Simulation summary

crystal, symmetry, functional, remark, highest Γ-point phonon frequency [cm-1]
Pb2Cd2S3Te, Pm, DFT-HSE06, without LO-TO splitting, 289